SrPtCuAs2 (P4/nmm), (100) surface, 6.5 Å film by PET-MAD-S 1.6 (machine-learned potential) => γ_surf 0.77 J/m^2
C7Nb2Ta3V2 (R3m, rhombohedral) by HSE06 => mean density of states in a window of roughly ±0.4 eV centred on E_F 0.296 states/eV per atom
BCaN3Sr2 (P4/mmm, tetragonal), (110) surface, 5.2 Å thin film by HISS => conduction band minimum below the vacuum level 1.33 eV
Pd2Ta (Immm, orthorhombic), Ga-for-Pd substitution, site fraction 1/18 by HSE06 => mean density of states in a window of roughly ±0.4 eV centred on E_F 0.431 states/eV per atom